Computed values

| Formula | Case | Method | Result |
|---|---|---|---|
| gaseous ScCl3(NHMe2)⁻ | doublet, anion of: trichloro(dimethylamine)scandium | ωB97X-D3(BJ) | ZPE correction 2.678 eV |
| gaseous HfBr3⁺ | singlet, cation of: hafnium tribromide | ωB97X-D3(BJ) | ZPE correction 0.070 eV |
| gaseous Fe(CO)3(NCMe)⁻ | doublet, anion of: (acetonitrile)tricarbonyliron | ωB97X-D3(BJ) | ZPE correction 1.924 eV |
| gaseous Al(iPr)3 | name: triisopropylaluminium | ωB97X-D3(BJ) | ZPE correction 7.629 eV |
| gaseous BMe2(OSiMe3) | name: dimethyl(trimethylsiloxy)borane | ωB97X-D3(BJ) | ZPE correction 5.292 eV |
| gaseous InCp | name: (cyclopentadienyl)indium | ωB97X-D3(BJ) | ZPE correction 2.267 eV |
| gaseous MoO2Cl(OtBu)⁺ | doublet, cation of: (tert-butoxo)chlorodioxomolybdenum | ωB97X-D3(BJ) | ZPE correction 3.589 eV |
| gaseous ZnCp | name: (cyclopentadienyl)zinc | ωB97X-D3(BJ) | ZPE correction 2.267 eV |
| gaseous GaO | name: gallium monoxide | ωB97X-D3(BJ) | ZPE correction 0.044 eV; harmonic vibrational frequency 714 cm-1 |
| gaseous MnBr2⁻ | quintet, anion of: manganese dibromide | ωB97X-D3(BJ) | ZPE correction 0.040 eV |
| gaseous GaHF⁺ | singlet, cation of: fluorohydridogallium | ωB97X-D3(BJ) | ZPE correction 0.249 eV |
| gaseous MoCl3(OtBu)⁺ | doublet, cation of: (tert-butoxo)trichloromolybdenum | ωB97X-D3(BJ) | ZPE correction 3.550 eV |